Computed values

α-Al$_2$O$_3$ (space group R$\bar{3}$c, #167), Mg on the Al site, charge -1, no free-carrier scattering, 1e20 defects/cm³, averaged over directions | HSE06 (partly with r²SCAN force constants) + T-matrix and Boltzmann transport (remark: the same calculation in r2SCAN missed its lab check on dopants that give free carriers; the defect's scattering is probably a little low) | relative lowering of the 300 K lattice thermal conductivity 3.6 % | additional thermal resistivity at 300 K 1.0 m K/kW
α-GeTe (space group R3m), Zr on Ge's site, with the pure elements as reservoirs | HSE06 (remark: a hybrid suits this metal reservoir poorly; not checked against measurements) | formation energy (E$_F$ = E$_g$/2) -1.00 eV | stable charge state q at midgap E$_F$ 2 e | formation energy at the VBM for charge state +2 -1.73 eV | formation energy at the VBM for charge state 0 -0.81 eV
gas-phase reaction Ge(nPr)4 → GeH(nPr)3 + propene | CCSD(T)//PBE0-D3(BJ) (remark: not checked against measurements) | ΔH$_{rxn}$ at 298 K 107.2 kJ/mol
(101) face of alpha-cristobalite SiO$_2$ carrying 4.9 hydroxyls per square nanometre as single silanols, surface O atom (bonded to Si, and to O of the adsorbate; 2.3 Å below the adsorbate-free surface's top heavy atom) beside adsorbed atomic O, coverage 0.61 per nm² | r²SCAN ΔSCF on r²SCAN+rVV10 geometries (remark: its lab check passed, but had no case like this; at best metastable, as a reacted form is lower; a bond of the surface opens) | initial-state O 1s chemical shift referenced to the substrate signal 1.34 eV
junction of two fcc Rh(111) electrodes with 7.1 B atoms per nm² between them, listed from the bottom up, close-packed rows parallel, the two leads twinned | PBEsol (remark: the same calculation in r2SCAN missed its lab check; an idealized interface) | minimum work of separation 4.49 J/m2
gaseous RhCl(NH2)⁺, triplet, cation of: amidochlororhodium | r²SCAN-D4//ωB97X-D3(BJ) | E$_{el}$(quintet) − E$_{el}$(triplet) 0.40 eV
2Si+1Al-backed N dangling-bond trap near Si$_3$N$_4$ on polar-face Al$_{0.25}$Ga$_{0.75}$N, 1.2 Å into the amorphous Si3N4 from interface 1, the metal face, (0001), of Al0.25Ga0.75N against Si3N4, total charge 0, reaction: N• + H2 → N-H + H | HISS (remark: one path at one site in one model; the released atom ends up bonded, not free; an end point may not be fully relaxed; the start is hardly a minimum; more than one step, with one saddle converged; no saddle lies above both ends; not checked against measurements) | energy barrier from the initial state to the transition state 0.00 eV
bare Si(100) slab with p(2×2) dimer buckling, Cl atom (bonded to P; one of 3 alike) of intact adsorbed PCl3, coverage 0.85 per nm² | PBEsol ΔSCF on r²SCAN+rVV10 geometries (remark: its lab check passed, but had no case like this; at best metastable, as a reacted form is lower; less sure, as electrons probably drifted into a level that the hole pulls down) | Cl 2p3/2 BE (vs. E$_{vac}$ of the adsorbate-free surface, one-point calibration to experiment) 205.04 eV